{"compound": "gaseous tris(N,N'-diisopropylformamidinato)indium (In(iPr-fmd)3)", "system": "C atom (bonded to 3 H and C; one of 12 alike), isolated molecule", "method": "r2SCAN on r2SCAN+rVV10 geometries", "Bader charge of C (ground state) [e]": -0.01, "Bader charge of C (with the core hole, counting its charge) [e]": -1.09, "range of the initial-state C 1s shifts over the like atoms (highest less lowest) [eV]": 0.27}
{"compound": "In-Ga-Zn oxide (amorphous, 3:1:1 metal atomic ratio)", "system": "O atom (bonded to 3 In at 2.06 to 2.15 Å) (the higher in coupling of 2 such), defect-free, quenched sample 1", "method": "r2SCAN with semicore states", "remark": "such values missed their lab check; a learned potential made the glass", "quadrupole coupling C_Q of ¹⁷O [MHz]": 4.18}
{"compound": "low-density amorphous InGaZnO4 (4.75 g/cm³)", "system": "In atom (bonded to 5 O; 3.98 Å from the defect) at an O vacancy holding one H (charge +1; as H on metal; the missing O was bonded to 2 In, 1 Ga and 1 Zn; nearest metals Zn at 2.1 Å, Ga at 2.2 Å, In at 2.6 Å, In at 2.7 Å and Ga at 3.3 Å)", "method": "r2SCAN", "remark": "not checked against measurements; a learned potential made the glass; without the cell's charged background, about 0.2 eV higher per unit of positive charge; with the core hole its sign may differ", "initial-state In 1s binding-energy shift (relative to its element's mean in the defect-free film) [eV]": 0.25, "initial-state In 1s binding-energy shift (relative to the same atom without the defect) [eV]": 0.09}
{"compound": "monoclinic HfO2", "space_group": "P21/c", "system": "Al on Hf's site next to N on O's site, charge -1, spin 1/2, on the O site with 3 Hf at a mean 2.08 Å, about C1 symmetry", "method": "DD-PBE0 on HSE06 geometries", "remark": "this charge is never the stable one", "net spin on all the Al atoms [electrons]": 0.00, "net spin on all the Hf atoms [electrons]": 0.00, "net spin on all the N atoms [electrons]": 0.87, "net spin on all the O atoms [electrons]": 0.13}
{"compound": "clean TiN(100)", "system": "reaction [C4H9S]* + Ru(EtCp)2 → EtCp* + [C4H9S]Ru(EtCp) (Ru(EtCp)2 = bis(ethylcyclopentadienyl)ruthenium) at a full inhibitor layer of butanethiol (bound by BuSH → C4H9S* + ½ H2; 5.6 per nm²), 1.78 nm² cell, gas at 10 Pa", "method": "transition-state theory on optB88-vdW//r2SCAN+rVV10", "remark": "not checked against measurements; from a constrained structure, not a true saddle; its electronic state is in doubt; the final products' energy is unknown; the reference layer relaxed to a lower form; with estimated vibrations", "log10 of the net rate per site in s⁻¹, ignoring competing reactions (150 °C)": -85.8, "log10 of the net rate per site in s⁻¹, ignoring competing reactions (250 °C)": -69.6, "log10 of the net rate per site in s⁻¹, ignoring competing reactions (350 °C)": -58.5}
{"compound": "reaction Ni(CH2CHCH2)(Cp)* → Ni(cyclo[CCHCHCHCH])(CH2CHCH2)* + H* on Al/Ni-terminated NiAl(110) precovered with 0.6 Ni(Cp) per nm²", "system": "1.64 nm² cell", "method": "optB88-vdW//rev-vdW-DF2", "remark": "the same calculation in rev-vdW-DF2 missed its lab check on clean surfaces' barriers; DFT didn't follow the whole path", "activation barrier from the adsorbed reactant [eV]": 0.76, "reverse activation barrier from the separately adsorbed products [eV]": 1.31, "energy of the transition state relative to the gas-phase reactant [eV]": -0.11}
{"compound": "amorphous In-Ga-Zn oxide (In:Ga:Zn = 1:4:1)", "system": "O atom (bonded to 3 Ga; 2.30 Å from the defect) at an O vacancy holding one H (charge -1; as H on metal; the missing O was bonded to 1 In and 2 Ga; nearest metals Ga at 1.5 Å, In at 1.6 Å, Ga at 2.3 Å, Ga at 3.3 Å and Zn at 3.6 Å)", "method": "LAK on r2SCAN geometries", "remark": "such values missed their lab check; a learned potential made the glass; metals trap two of the electrons, and in HSE06 such forms are almost never as stable as charge +1", "quadrupole coupling C_Q of ¹⁷O [MHz]": 6.85}
{"compound": "(110)-oriented silicon with hydrogen surface termination outside the reaction site", "system": "band of the bend of SiH bonded to three Si (8 modes per cell) at the reacting site after the step SiHCl3(g) → SiCl3* + H* (at two bonded surface atoms (bare Si and bare Si)), 1.3 nm² cell", "method": "PBEsol", "remark": "the product may have lower forms", "harmonic wavenumber (intensity-weighted mean) [cm-1]": 592}
{"compound": "TiI4(ads) on clean Co(0001)", "system": "coverage 1.19 per nm², intact", "method": "r2SCAN+rVV10", "remark": "partly dissociated, with a bond stretched by over 18%", "deformation energy of the surface [eV]": 0.18, "deformation energy of the adsorbate [eV]": 3.96, "interaction energy of the deformed adsorbate and surface [eV]": -8.88, "nonlocal dispersion term of the adsorption energy [eV]": -1.21, "zero-point energy change on adsorption [eV]": -0.01, "highest harmonic wavenumber of the adsorbate [cm-1]": 266}
{"compound": "MoNF* dissociation to MoN* and F* on the Mo/N termination of β-Mo2N(001)", "method": "optB88-vdW//rev-vdW-DF2", "remark": "this method puts whole depositions too far uphill", "reaction energy (each species adsorbed separately) [eV]": 0.69}
{"compound": "Cu", "space_group": "Fm-3m, #225", "system": "interstitial C paired with Ru substituting for Cu, 108-site supercell, 4.08 Å apart, sharing 1 host neighbour, C beside 6 Cu", "method": "PBEsol on rescaled r2SCAN geometries", "remark": "not checked against measurements; may not be converged with the k-mesh", "binding energy (positive if they attract) [eV]": 0.017}
{"compound": "the aqueous cleavage of the Sn-O bond of Sn(OH)3-OSi(OH)3 (a cluster model of a silicate of Sn) by water", "system": "3 further explicit waters, in pure water, hydrolysis", "method": "B3LYP-D4/C-PCM", "remark": "this method missed its lab check; rough, as its top isn't a saddle; the metal has fewer neighbors than in many solids, so may react far more easily than its film; the metal may hold too few waters; ωB97M-V's barriers on metals are below measured ones; forms with a further bridge, which can be much lower, were left out", "Gibbs energy rise at 25 °C (between the two points that set ωB97M-V's barrier) [kJ/mol]": 38.6}
{"compound": "Ga dangling bond with two As and one O back-bond near the Al2O3/Ga-terminated GaAs(001) interface", "system": "0.5 Å into the GaAs from interface 2, the lower cation-terminated (001) face of GaAs against Al2O3, total charge 0, reaction: Ga• + NH3 → Ga-NH2 + H", "method": "LC-ωPBE", "remark": "one path at one site in one model; the released atom ends up bonded, not free; not checked against measurements", "energy of the transition state relative to the neutral dangling bond alone and NH3 in the gas [eV]": 1.03, "energy of the final state relative to the neutral dangling bond alone and NH3 in the gas [eV]": 0.38}
{"compound": "gas-phase dissociative electron attachment e⁻ + InEt → In⁻ + C2H5", "method": "CCSD(T)//ωB97X-D3(BJ)", "remark": "not checked against measurements; an atom's spin-orbit lowering may be too small", "thermochemical threshold energy at 0 K [eV]": 1.65}
{"compound": "a-Ga-Zn-O (cation ratio Ga:Zn = 1:1)", "system": "H that isn't a hydroxyl's at interstitial H (charge 0; with a neutral H atom or a hole on O)", "method": "r2SCAN", "remark": "a learned potential made the glass; such forms are almost never the stable ones; some sites aren't minima in HSE06; some sites ionize in HSE06", "isotropic ¹H hyperfine coupling (mean over 8 sites) [MHz]": 805, "isotropic ¹H hyperfine coupling (lowest of 8 sites) [MHz]": 694, "isotropic ¹H hyperfine coupling (highest of 8 sites) [MHz]": 1079, "scatter (1σ) of the isotropic ¹H hyperfine coupling (over 8 sites) [MHz]": 131}
{"compound": "e + MoBr(CO)3 → Br + Mo(CO)3+ + 2e (dissociative ionization, gas phase)", "method": "r2SCAN-D4//ωB97X-D3(BJ)", "remark": "not checked against measurements", "thermochemical threshold energy at 0 K [eV]": 11.32}
{"compound": "a free-standing (111) film of 5 cation layers cut from polar orthorhombic (Pca21) Hf0.5Zr0.5O2", "system": "polar axis c, Hf and Zr in alternate planes, with 1 × (F⁻ added on the positive face and H⁺ added on the negative face) per 45 Å² cell", "method": "r2SCAN+rVV10", "remark": "not checked against measurements", "surface stress along the cell's 7.14 Å edge (positive if tensile) [N/m]": 4.72, "surface stress perpendicular to the cell's 7.14 Å edge (positive if tensile) [N/m]": 3.07, "magnitude of the shear surface stress along the cell's 7.14 Å edge [N/m]": 0.11}
{"compound": "beta-Si3N4", "space_group": "P63/m", "system": "Sb on Si's site, charge 0, spin 1/2, about Cs symmetry, nucleus: Si with 4 N at 1.70 to 1.73 Å, 3.23 Å from the atom with the most spin", "method": "HSE06", "remark": "this charge is never the stable one; the isotropic part lacks core polarization", "principal ²⁹Si hyperfine value (smallest in size) [MHz]": -8.87, "principal ²⁹Si hyperfine value (middle in size) [MHz]": -8.93, "principal ²⁹Si hyperfine value (largest in size) [MHz]": -12.2}
{"compound": "hydroxylated α-Al2O3(0001) (15.3 bridging OH/nm²)", "system": "ordered monolayer of the silanetriol C8H20O3Si (O-H* + R-Si(OH)3 → O-Si(OH)2R* + H2O, R = octyl), 5.11 molecules per nm², 1 per cell", "method": "rev-vdW-DF2", "remark": "this kind of calculation missed its lab check; such tilts were far too large; the silanes aren't cross-linked", "tilt of the tails from the surface normal [degrees]": 4}
{"compound": "gas-phase reaction CuCp → Cu + Cp", "method": "a collision-limit estimate on PBE0-D3(BJ)", "remark": "not checked against measurements", "log10 of an upper bound on the high-pressure rate constant in s⁻¹ (200 °C)": -5.8, "log10 of an upper bound on the high-pressure rate constant in s⁻¹ (300 °C)": -1.8, "log10 of an upper bound on the high-pressure rate constant in s⁻¹ (400 °C)": 1.0}
{"compound": "wurtzite-structure AlN containing 25 at.% calcium and 25 at.% hafnium relative to total cations", "system": "stress-free, one quasi-random Al24Ca12Hf12N48 cell, lowest unconstrained path found for polarization reversal in 48 formula units", "method": "r2SCAN+rVV10", "volume per cation site (at the transition state) [Å³]": 25.97, "c/a ratio (at the transition state)": 1.469, "calculated band gap (at the transition state) [eV]": 1.82}
{"compound": "RuSi", "space_group": "Pm-3m, #221", "system": "unsupported (111) film with a thickness of 1.09 nm, made, 13 atomic layers, both faces Si-terminated, 300 K, current along [1-21]", "method": "RPBE on rescaled r2SCAN geometries", "remark": "not checked against measurements", "ballistic conductance per width (Fermi level shifted by -0.2 eV) [G₀/nm]": 8.99, "ballistic conductance per width (Fermi level shifted by -0.1 eV) [G₀/nm]": 8.03, "ballistic conductance per width (Fermi level shifted by +0.1 eV) [G₀/nm]": 7.19, "ballistic conductance per width (Fermi level shifted by +0.2 eV) [G₀/nm]": 6.49}
{"compound": "amorphous In-Ga-Zn oxide (In:Ga:Zn = 5:1:6)", "system": "Zn atom (bonded to 4 O; 3.80 Å from the defect) at interstitial H (charge -1; as H on metal; nearest metals Zn at 1.7 Å, Zn at 1.8 Å, In at 2.6 Å, In at 2.9 Å and Ga at 3.0 Å)", "method": "r2SCAN", "remark": "such values missed their lab check; a learned potential made the glass; usually not the lowest form at this charge", "quadrupole coupling C_Q of ⁶⁷Zn [MHz]": 18.2, "field-gradient asymmetry η": 0.49}
{"compound": "atomic H adsorbed on GaN(0001), with H on three in four of the top Ga atoms", "system": "coverage 0.95 per nm²", "method": "r2SCAN+rVV10", "remark": "not checked against measurements; the slab has an unscreened polarization field; at best metastable, as a reacted form is lower in r2SCAN+rVV10; a bond of the surface opens", "adsorption energy (negative if bound) [eV]": -1.04, "adsorption energy (against half a free H2 molecule) [eV]": 1.29}
{"compound": "polar orthorhombic Hf0.5Zr0.5O2 (space group Pca2_1) with 6.25% of the cations replaced by La and 6.25% by Ta", "system": "stress-free, one quasi-random Hf14Zr14La2Ta2O64 cell, single domain, axis 1 the long one and 3 along the polarization as counted from fluorite", "method": "r2SCAN+rVV10", "remark": "not checked against measurements", "piezoelectric constant d33 [pm/V]": -3.1, "piezoelectric constant d31 [pm/V]": -3.5, "piezoelectric constant d32 [pm/V]": -1.8, "piezoelectric constant d15 [pm/V]": -3.1, "piezoelectric constant d24 [pm/V]": 8.2, "piezoelectric constant d33,f of a clamped film (along c) [pm/V]": -4.83}
{"compound": "near-interfacial C_i defect in the SiO2-on-4H-SiC(11-20) structure", "system": "2.2 Å into the amorphous SiO2 from interface 1, bonded to 1 O + 1 Si at charge +2, bonded to 1 O + 2 Si at charge -2", "method": "HSE06", "remark": "one site in one model; one charge is only metastable; includes a wider rearrangement of the stack; this method missed its lab check; includes rebonding", "vertical level above valence band of 4H-SiC (charge -1 to 0) [eV]": 1.74, "relaxation energy after the vertical transition (charge -1 to 0) [eV]": 1.80, "mass-weighted displacement ΔQ between the charge states (0/-1) [amu^½ Å]": 6.3}
{"compound": "Al(Me-amd)(CH3) adsorption on the Al/Ir-terminated (110) surface of IrAl", "system": "Me-amd: N,N'-dimethylacetamidinate", "method": "rev-vdW-DF2", "remark": "this method missed its lab check", "formation energy (against Al(s), CH4(g), NH3(g) and H2(g)) [eV]": 1.78}
{"compound": "H-covered 4H-SiC(000-1)", "system": "reaction SiH2(g) + H* → SiH3* (insertion in a surface bond) at a surface C atom, 0.98 nm² cell", "method": "HSE06-D3(BJ)//r2SCAN+rVV10", "remark": "not checked against measurements", "activation barrier (from the adsorbed state) [eV]": 0.53, "reverse barrier [eV]": 3.02}
{"compound": "In-Ga-Zn oxide (amorphous, 1:3:6 metal atomic ratio)", "system": "O atom (of a hydroxyl; neighbours Ga at 1.89 Å (which has 4 O), Zn at 2.00 Å (4 O); H at 0.969 Å; 0.97 Å from the defect) at interstitial H (charge +1; as a hydroxyl; nearest metals Ga at 2.4 Å, Zn at 2.4 Å, Ga at 2.6 Å, In at 2.9 Å and Ga at 3.1 Å)", "method": "LAK ΔSCF on r2SCAN geometries", "remark": "a learned potential made the glass; without the cell's charged background, about 0.2 eV higher per unit of positive charge", "core-level O 1s binding-energy shift (relative to its element's mean in the defect-free film) [eV]": 1.78}
{"compound": "Pt2Al3", "space_group": "P-3m1, #164", "system": "off-center substitutional O at the Pt site", "method": "RPBE + defect scattering theory", "remark": "not checked against measurements", "residual resistivity in the dilute limit (averaged over directions) [μΩ cm per at.%]": 25.7}
{"compound": "product complex of the vapor-phase ligand redistribution MoO2I2 + AlH3 → MoH(O)2I + AlH2I", "system": "singlet", "method": "ωB97X-D3(BJ)", "entropy at 298 K and 1 bar relative to the separated reactants [J/(mol K)]": -147.4, "O-Al distance (additional bond between the two reactants) [Å]": 1.80, "O-Al Mayer bond order (additional bond between the two reactants)": 0.77, "total Hirshfeld charge on the first reactant's atoms [e]": 0.01}
{"compound": "gas-phase dissociation MoCl5(AsH3)⁺ (in loosely held pieces) → MoCl5 + AsH3⁺", "method": "ωB97M-V//ωB97X-D3(BJ)", "remark": "not checked against measurements", "dissociation energy at 0 K [eV]": 2.20}